{"compound": "theta-alumina", "system": "pair made of aluminum-site hafnium and aluminum-site silicon, charge -1, spin 1/2, on the Al site with 4 O at a mean 1.77 Å and the Al site with 6 O at a mean 1.93 Å, about Cs symmetry, nucleus: Al with 6 O at 1.82 to 2.03 Å, 4.59 Å from the atom with the most spin", "method": "PBEsol on HSE06 geometries", "e²qQ/h of ²⁷Al [MHz]": -5.54, "site spin magnetisation (Voronoi-cell integration) [electrons]": 0.011}
{"compound": "aluminum nitride", "system": "pair made of aluminum-site zinc and a missing nitrogen atom, charge -1, spin 1/2, about Cs symmetry, nucleus: Al with 4 N at 1.87 to 1.89 Å, 3.05 Å from the atom with the most spin", "method": "r²SCAN on HSE06 geometries", "e²qQ/h of ²⁷Al [MHz]": 0.69, "site spin magnetisation (Voronoi-cell integration) [electrons]": 0.008}